formula, space group, functional, result
hexagonal rhodium (Rh), #194, r2SCAN, elastic constant (C11) 499 GPa; elastic constant (C12) 181 GPa; elastic constant (C13) 167 GPa; elastic constant (C33) 516 GPa; elastic constant (C44) 116 GPa
orthorhombic KB5O6(OH)4·2H2O, #41, r²SCAN+rVV10, mean Bader charge (K) 0.90 e; mean Bader charge (H) 0.64 e; mean Bader charge (B) 2.43 e; mean Bader charge (O) -1.51 e
tetragonal Ba2F2GeTe2, #115, r²SCAN+SOC, valence spin splitting 290 meV; conduction spin splitting 0.00 meV; conduction spin splitting coefficient α 0.08 eV Å
C16H14CuO6, P21/c, HSE06, sizes of the largest moments within atomic spheres (Cu) 0.78 μB
hexagonal Nb2PtV3, #194, r2SCAN, states at Fermi level with spin-orbit coupling 0.96 per eV per atom; cohesive energy with spin-orbit coupling 5.65 eV/atom
orthorhombic AuBiK2, #63, r²SCAN+rVV10, bulk over shear modulus 2.26; longitudinal sound speed 2.25 km/s; transverse sound speed 1.19 km/s; mean sound speed 1.33 km/s; Debye temperature 122 K; minimum lattice thermal conductivity 0.24 W/(m K)
tetragonal Au4SbSn3, #139, r2SCAN, volume 23.1 Å³/atom
trigonal BrSbTe, #156, r²SCAN+rVV10, electron mass (in the ab plane) 0.16 m_e; electron mass (along c) 0.57 m_e